Computed values

Compound & System & Functional & Remark & Bader charge of C (with the core hole, counting its charge) [e] & Adsorbate's gain of Bader electrons with the core hole (which overstates the charge transfer) \\
\hline
F-terminated m-HfO$_{2}$(-111) (18.3 F nm⁻²) & C atom (bonded to O and Co; C-O 1.18 Å, C-Co 1.67 Å) of intact adsorbed CoCp(CO)2, coverage = 0.76/nm2 & r²SCAN on r²SCAN+rVV10 geometries & the surface is metastable, as it has a lower form; a bond of the surface opens; less sure, as electrons probably drifted into a level that the hole pulls down & 0.31 & 0.09 \\
Ru(0001) (clean surface) & C atom (bonded to H, O and 2 C; C-O 1.42 Å, C-C 1.52 Å) of intact adsorbed Hf(OiPr)4, coverage = 0.63/nm2 & r²SCAN on r²SCAN+rVV10 geometries & a charge-transfer final state, so the main line may lie higher & -0.52 & 0.51 \\